First-principles data

formula, symmetry, method, net magnetization [μB per atom]
NaInSi2O6, C2/c, r2SCAN, 0.0